formula  space group  system  method  remark  result
amorphous gallium-zinc oxide (1:1 Ga:Zn)  -  12 O atoms (those within 4 Å of the defect) at an O vacancy (charge +2; the missing O was bonded to 2 Ga and 1 Zn; nearest metals Zn at 1.8 Å, Ga at 2.0 Å, Ga at 2.4 Å, Ga at 3.0 Å and Zn at 3.2 Å)  r2SCAN meta-GGA  not checked against measurements; a learned potential made the glass; without the cell's charged background, about 0.2 eV higher per unit of positive charge  mean initial-state O 1s binding-energy shift (relative to the same atoms without the defect) 0.27 eV
α-cristobalite SiO2(101) with 4.9 single silanols per nm²  -  band of the Si-O stretch of OH bonded to Si (mixed with the bend of OH bonded to Si; motion of the slab's own bonds; the lower in wavenumber of 2 such; one mode per cell) at the reacting site after the step O-H* + Hf(MeCp)2Me(OMe) → O-Hf(MeCp)Me(OMe)* + MeCpH, 1.6 nm² cell  rev-vdW-DF2  such values missed their lab check in r2SCAN+rVV10; the product may have lower forms  harmonic wavenumber 878 cm-1
interstitial O atom in the vicinity of the a-Al$_2$O$_3$/a-In$_3$GaZn$_2$O$_8$ interface  -  1.3 Å from interface 1 in a-Al$_2$O$_3$, bonded to 2 O for q = +2 and to 3 Al for q = -2, E$_F$ at the VBM of a-In$_3$GaZn$_2$O$_8$, relative to O$_2$ molecules  HSE06 hybrid DFT  one site in one model; includes a wider rearrangement of the stack; not converged with the cell's size; its depth differs with its charge; not checked against measurements  formation energy (charge +2) 0.16 eV
HfSiO$_4$  No. 141  La$_{Hf}$–P$_{Si}$ center, charge -1, spin 1/2, about C1 symmetry, nucleus: P with 4 O at 1.58 to 1.68 Å, part of the defect and with the most spin  HSE06 hybrid DFT  this charge is never the stable one  net spin on the atom (in its Voronoi cell) 0.486 electrons; net s spin on the atom (in its PAW sphere) 0.125 electrons; net p spin on the atom (in its PAW sphere) 0.171 electrons; net d spin on the atom (in its PAW sphere) 0.047 electrons
A-type La$_2$O$_3$  -  Bi$_{La}$ defect, charge -2, atom: O with 3 La at 2.26 to 2.34 Å, 3.4 Å from the defect  HSE06 ΔSCF on r²SCAN geometries  such values missed their lab check; metastable, as the same atoms form a lower defect  core-level O 1s binding-energy shift (relative to the same site in the perfect crystal) -0.72 eV; core-level O 1s binding-energy shift (relative to the mean over O's sites in the perfect crystal) -0.58 eV
ZrN  Fm-3m  Mg migration by the vacancy mechanism, on Zr's site, paired with a vacancy of Zr  r2SCAN meta-GGA  not checked against measurements  solute-vacancy binding energy (positive if they attract) 0.05 eV
hydroxylated α-Al$_2$O$_3$(0001) with 15.3 × 10¹⁴ bridging OH cm⁻², after replacing 10.2 × 10¹⁴ OH cm⁻² by Br  -  1.37 nm² supercell  HSE06//r²SCAN+rVV10  a rebuilt layer, which a real surface needn't reach  highest occupied level of the slab's upper half (relative to vacuum) -7.80 eV; lowest unoccupied level of the slab's upper half (relative to vacuum) -2.41 eV
reaction Cu(hfac)(cod)* → Cu(cyclo[CH2CH2CHCHCH2CHCHCH])(hfac)* + H* on Al-terminated θ-CuAl2(001) precovered with 13.7 H per nm²  -  1.83 nm² cell, cod: 1,5-cyclooctadiene, hfac: hexafluoroacetylacetonate  harmonic transition-state theory on RPBE//rev-vdW-DF2  the surface itself rearranges; the layer rearranges into a higher form than its reference, and a lower one may exist; an adsorbed state may be short-lived; it may split as it lands; may include a further rebuilding of the surface; may be too fast, as any rise to the separated fragments isn't counted  log10 of the forward rate constant in s⁻¹ (200 °C) -6.8; log10 of the forward rate constant in s⁻¹ (300 °C) -3.3; log10 of the forward rate constant in s⁻¹ (400 °C) -0.8
O vacancy with added F near the amorphous SiO$_2$/amorphous InGaZnO$_4$ interface (model 2)  -  3.4 Å into the a-InGaZnO$_4$ from interface 2  r2SCAN meta-GGA  one site in one model; includes a wider rearrangement of the stack; a lower structure may be missing; not checked against measurements  binding energy (positive if bound) relative to interstitial F 7.0 Å into the amorphous InGaZnO4 (Fermi level at the VBM of amorphous InGaZnO4) 2.49 eV
polar orthorhombic (Pca21) HfO2 with Al on 9.38% of the cation sites and V on 9.38% of the cation sites  -  stress-free, one quasi-random Hf26Al3V3O64 cell, single domain, axis 1 the long one and 3 along the polarization as counted from fluorite  DFT (PBEsol)  not checked against measurements; functionals disagree widely  piezoelectric constant d33 4.6 pm/V; piezoelectric constant d33,f of a clamped film (along c) 0.65 pm/V
Ru substituting for Al at the coincidence interface of Al-terminated θ-CuAl2(001) with Ti(0001)  -  A = 1.08 nm² per solute, coincidence lattice of 3:15 surface meshes, azimuthal rotation 15°, Ti strained by 0.1% and -3.6%  RPBE  the same calculation in r2SCAN missed its lab check; an idealized interface, with no sites tried inside the Ti; the partner has distorted; the interface was relaxed in a higher electronic state; the conductor would break within itself first; the fracture surfaces are metastable  Rice-Wang change in the work of separation per solute atom (negative if embrittling) (solute on the Ti fracture surface) 0.83 eV
ordered Hf$_{0.5}$Zr$_{0.5}$O$_2$  No. 7  C$_{O}$–F$_{O}$ center, polar orthorhombic phase, Hf and Zr in alternate (001) planes, charge -2, spin 1/2, on the O site with 1 Hf and 2 Zr at a mean 2.11 Å and the O site with 2 Hf and 2 Zr at a mean 2.19 Å, about C1 symmetry, nucleus: Hf with 7 O at 2.05 to 2.26 Å, 3.23 Å from the atom with the most spin  r²SCAN on HSE06 geometries  -  net spin on the atom (in its Voronoi cell) 0.080 electrons
TiTaN$_2$  No. 141  palladium interstitial migration, atomically ordered alloy  r2SCAN meta-GGA  not checked against measurements  migration barrier (along [010]) 0.86 eV; migration barrier (in all three dimensions) 0.93 eV; solution energy at the highest saddle (against bulk Pd) 9.41 eV
hydroxylated wurtzite ZnO(0001), with 5.6 bridging OH per nm²  -  surface Zn atom (bonded to 3 O, and to C and Zn of the adsorbate; 1.2 Å below the adsorbate-free surface's top heavy atom) beside intact adsorbed ZnEt2, coverage 0.92 per nm²  HSE06 ΔSCF on r²SCAN+rVV10 geometries  its lab check passed, but had no case like this; the slab has an unscreened polarization field; the slab's own field lowers the top's lines by roughly 0.2 eV against the substrate's; its calibration, in a metal, may not carry over; at best metastable, as a reacted form is lower; a bond of the surface opens  core-level Zn 2p3/2 binding energy (from the vacuum level of the adsorbate-free surface, calibrated to one measured line) 1024.80 eV
the reaction SiOC(CH3)(CHC(CH3)(O))* → acac* + Si* on Rh(100)  -  acac: acetylacetonate  rev-vdW-DF2  this method missed its lab check; the barrier may be too low, as DFT didn't follow the whole path  activation barrier from the adsorbed reactant 0.50 eV
adsorbate-free MgO(100)  -  ordered monolayer of the thiol C6H6S (R-SH → RS* + H*, R = phenyl, H* on a surface anion), molecular coverage 4.55 nm⁻², 2 per periodic cell  optB88-vdW on rev-vdW-DF2 geometries  not checked against measurements; protons moved, so the layer isn't quite the equation's product  reaction energy per molecule (from the uncoated surface and the gas, negative if favourable) -1.05 eV
amorphous indium-gallium oxide (2:1 In:Ga)  -  O atom (bonded to 4 In; 3.85 Å from the defect) at interstitial H (charge -1; as H on metal; nearest metals In at 1.8 Å, In at 2.0 Å, In at 2.1 Å, Ga at 3.2 Å and In at 3.5 Å)  r2SCAN meta-GGA  not checked against measurements; a learned potential made the glass; usually not the lowest form at this charge; without the cell's charged background, about 0.2 eV higher per unit of positive charge; with the core hole its sign may differ  initial-state O 1s binding-energy shift (relative to its element's mean in the defect-free film) 0.60 eV; initial-state O 1s binding-energy shift (relative to the same atom without the defect) -0.09 eV
TaB$_2$  No. 191  Sb$_{Ta}$ defect  r2SCAN meta-GGA  not checked against measurements; the ideal crystal is unstable in this method  solution energy (against bulk Sb and bulk Ta) 7.81 eV
amorphous InGaZnO_x (In/Ga/Zn molar ratio 2/1/3)  -  O atom (neighbours Ga at 1.84 Å (which has 4 O), Zn at 1.87 Å (4 O), In at 2.19 Å (6 O); 2.65 Å from the defect) at an O vacancy (charge +2; the missing O was bonded to 2 In and 1 Zn; nearest metals In at 2.3 Å, In at 2.5 Å, Zn at 2.8 Å, Ga at 2.9 Å and Ga at 3.0 Å)  HSE06 ΔSCF on r²SCAN geometries  not checked against measurements; a learned potential made the glass; without the cell's charged background, about 0.2 eV higher per unit of positive charge  core-level O 1s binding-energy shift (relative to its element's mean in the defect-free film) 0.35 eV
the product complex of the gas-phase protolysis RuOF4 + HN(CH3)2 → RuO(N(CH3)2)F3 + HF  -  singlet  r²SCAN-D4//ωB97X-D3(BJ)  not checked against measurements  enthalpy at 298 K relative to the separated reactants -137.9 kJ/mol
gas-phase reaction Ru(C2H5)Cp(CO)2 + Si(OH)(OSiH3)3 → Ru(OSi(OSiH3)3)Cp(CO)2 + C2H6  -  second reactant: a molecular model of a lone silanol; surface modeled: silica  PW6B95-D3(BJ)//ωB97X-D3(BJ)  not checked against measurements  reaction enthalpy at 298 K -33.4 kJ/mol
bare θ-TaN(0001), ending in Ta  -  etch step CCl4(g) → CCl (on 3 Ta) + 3 Cl (each on 3 Ta) (CCl4 breaking its C-Cl bond), 0.89 nm² cell  r²SCAN+rVV10  not checked against measurements; no saddle was found; the surface is metastable, as it has a lower form  activation barrier (from the start of the path) 0.00 eV
amorphous InGaZnO_x (In/Ga/Zn molar ratio 4/1/1)  -  O atom (neighbours In at 2.14 Å (which has 5 O), In at 2.20 Å (6 O), In at 2.26 Å (6 O), In at 2.27 Å (5 O); 3.6 Å from the defect) at an O vacancy (charge +2; the missing O was bonded to 3 In; nearest metals In at 2.3 Å, In at 2.4 Å, In at 2.8 Å, In at 3.6 Å and In at 3.6 Å)  r2SCAN meta-GGA  such values missed their lab check; a learned potential made the glass; includes a lasting rearrangement of the glass  quadrupole coupling C_Q of ¹⁷O -1.53 MHz; field-gradient asymmetry η 0.56
amorphous gallium-zinc oxide (1:5 Ga:Zn)  -  O atom (bonded to 1 Ga and 2 Zn; 2.98 Å from the defect) (the lower in shift of 2 such) at interstitial H (charge -1; as H on metal; nearest metals Zn at 1.7 Å, Zn at 1.8 Å, Zn at 2.8 Å, Zn at 3.3 Å and Zn at 3.4 Å)  r2SCAN meta-GGA  not checked against measurements; a learned potential made the glass; usually not the lowest form at this charge; without the cell's charged background, about 0.2 eV higher per unit of positive charge; with the core hole its sign may differ  initial-state O 1s binding-energy shift (relative to its element's mean in the defect-free film) -0.33 eV; initial-state O 1s binding-energy shift (relative to the same atom without the defect) -0.03 eV
*AlH$_2$(CH$_2$CHCH$_2$) → *AlH(CH$_2$CHCH$_2$) + *H on NiAl(100) (Al-terminated)  -  -  rev-vdW-DF2  this method missed its lab check  activation barrier from the adsorbed reactant 0.45 eV; energy of the transition state relative to the gas-phase reactant -2.83 eV
unmodified aluminum (111)  -  ordered monolayer of the phosphonic acid C11H23O3P (R-PO(OH)2 → RPO3H* + ½ H2, R = undec-10-enyl), molecular coverage 4.84 nm⁻², 1 per periodic cell  r²SCAN+rVV10 on rev-vdW-DF2 geometries  not checked against measurements  work function of the uncoated surface 4.21 eV
Ru adatom on pseudomorphic 2 ML Ag/Pt(111)  -  -  DFT (PBEsol)  the added element's arrangement is assumed  distance to the nearest Ag atom (at its lowest site) 2.57 Å; height above the clean surface's outermost atom (at its lowest site) 1.94 Å; Bader charge (at its lowest site) 0.13 e; magnitude of its Hirshfeld spin moment (at its lowest site) 2.45 μB
aqueous SiF$_3$-OSi(OH)$_3$ + HF reaction (Si–O cleavage, SiO$_2$ cluster model)  -  1 further explicit water, [etchant] = 1 M, associative path, not the lowest found  r²SCAN-D4/SMD//B3LYP-D4  this method missed its lab check; a structure keeps a stray imaginary mode  Gibbs energy barrier at 25 °C (largest rise from the reactants or any minimum reached first) 41.9 kJ/mol
GaN  -  Al$_{Ga}$–F$_{i}$ center, charge 0, spin 1/2, about Cs symmetry, nucleus: N with 4 Ga at 1.92 to 1.96 Å, 2.79 Å from the atom with the most spin, mean of 2 alike  HSE06 hybrid DFT  this charge is never the stable one  principal ¹⁴N hyperfine value (smallest in size) 1.00 MHz; principal ¹⁴N hyperfine value (middle in size) 1.11 MHz; principal ¹⁴N hyperfine value (largest in size) 4.59 MHz; core-polarization part of the isotropic ¹⁴N hyperfine coupling -0.90 MHz
bare Cu(111)  -  one impact of a neutral 25 eV O atom, incident along the normal, on a line that passes 0.71 Å from Cu at the top and 1.90 Å from Cu at the top, slab at 0 K, depths below the host's highest atom, negative above it  r²SCAN molecular dynamics  the total energy wasn't well conserved; one trajectory, not a mean  gain in potential energy (at 0.5 fs) 0.17 eV; gain in potential energy (at 4.1 fs) -1.63 eV; gain in potential energy (at 7.6 fs) -3.37 eV; gain in potential energy (at 11.3 fs) 6.99 eV; gain in potential energy (at 12.6 fs) 10.30 eV; gain in potential energy (at 16.1 fs) -1.66 eV
amorphous gallium-zinc oxide (2:1 Ga:Zn)  -  O atom (of a hydroxyl; neighbours Ga at 1.95 Å (which has 5 O), Zn at 2.10 Å (4 O), Zn at 2.10 Å (5 O); H at 1.000 Å; 1.0 Å from the defect) at interstitial H (charge +1; as a hydroxyl; nearest metals Ga at 2.4 Å, Zn at 2.5 Å, Zn at 2.5 Å, Ga at 2.7 Å and Ga at 2.8 Å), 1 eV broadening applied, energy calibrant: measured ZnO peak  r²SCAN with a full core hole  such values missed their lab check; a learned potential made the glass  onset of the O K-edge absorption (where the cross-section reaches 0.25 Mb) 534.22 eV; centroid of the O K-edge absorption (over 528 to 548 eV) 539.40 eV; peak energy of the O K-edge absorption (the only peak) 538.5 eV
adsorbed Ru monomer on Si(100)-(2×1) with one H at each end of every surface dimer  -  -  rev-vdW-DF2  the same calculation in r2SCAN+rVV10 missed its lab check on metal adatoms; the adatom is metastable, as it's lower once it enters or rearranges the surface; it lies within the top layers, so is no ordinary adatom; functionals disagree on its spin  adsorption energy from the free atom (negative if bound) -4.975 eV